Simulation summary

r2SCAN+rVV10 predicts that K3Ce2AcSe6 [C2/m] has a magnetization M of 0.00 μB/atom.

r2SCAN predicts that Mg$_{2}$InTaN$_{4}$ [I$\bar{4}$2m] has a V$_{zz}$(N) of 3.28 ×10²¹ V/m², an electric field gradient asymmetry η at the nitrogen nucleus of 0.23, an absolute value of eQV_zz/h at the nitrogen nucleus of 1.62 MHz and a highest NQR transition frequency for N of 1.31 MHz.

r2SCAN+rVV10 shifted to the HSE06 gap predicts that BaCa$_{2}$P$_{2}$ [P$\bar{3}$m1] has an ordinary-ray index of refraction at a wavelength of 589 nm of 2.87 and a refractive index at 589 nm for light polarized along c of 2.82.

r2SCAN predicts that Mg$_{2}$RhGa$_{8}$ [P4/mmm] has a L* of 91, a CIELAB red-green coordinate a* of -1, a b* (CIELAB color) of 1 and a chroma (C*$_{ab}$) of 1.